Simulation summary

Task: estimate the r²SCAN+U+rVV10 result for Cl₅MnNa₄ (Cmcm).
Answer: net magnetization 0.00 μ_B/atom

Q: What does DFT (r2SCAN) give for Fe₆Mn₂O₁₁ (P1)?
A: The enthalpy of formation is -1.65 eV atom⁻¹.

Task: estimate the DD-r²SCANH with spin-orbit coupling result for BaB2O3F2 (P21).
Answer: DD-r²SCANH Eg(min. direct) − Eg(fundamental) 0.26 eV

Task: estimate the hybrid DFT (HSE06) result for F₄RbRh (C2/c).
Answer: theoretical minimum direct band gap 3.04 eV

Q: What does DFT (r2SCAN) give for BiMn (P6₃/mmc)?
A: The enthalpy of formation is 0.00 eV atom⁻¹.
Experiment gives BiMn (NiAs type, P63/mmc) a formation enthalpy of -20.1 kJ/mol (298 K).

Task: estimate the r²SCAN+rVV10 result for RbCdSb (P4/nmm).
Answer: ρ 5.28 g/cm³, E_compound − E_competing phases -102 meV/atom and E_coh 2.16 eV atom⁻¹

Q: What does DFT (r2SCAN) give for Cl₂Mn₂O (P3̄m1)?
A: The transport spin polarization for the optimal current direction is 0.0 %, the max. AM spin splitting is 0.00 eV and the average AM spin splitting is 0.000 eV.

Task: estimate the hybrid DFT (HSE06) result for BaBr₃Tl (Pnma).
Answer: theoretical minimum direct band gap 4.76 eV